The (102) face of Al2 As1 P1 [I-42d, No. 122] (terminated by Al2 As1 P1 over Al2 As1 P1) was studied in r2SCAN, where its displacement of surface aluminum atoms away from the middle of the slab equals -0.45 Å, its displacement of surface arsenic atoms away from the middle of the slab equals 0.24 Å and its displacement of surface phosphorus atoms away from the middle of the slab equals 0.14 Å.
The (20-1) face of As1 S2 Sb2 [C2/m, No. 12] (terminated by Sb over SbAsS) was studied in r2SCAN+rVV10, where its displacement of surface antimony atoms away from the middle of the slab equals -0.06 Å.
Within r2SCAN+U, the (001) face of Al2 O9 V4 [C2/c, No. 15] (terminated by V over 3 O) is found to have a displacement of surface vanadium atoms away from the middle of the slab of -0.48 Å.
The (101) face of Ge2 Ru2 Sm1 [I4/mmm, No. 139] (terminated by Ge over Ru) was studied in r2SCAN, where its displacement of surface germanium atoms away from the middle of the slab equals 0.02 Å.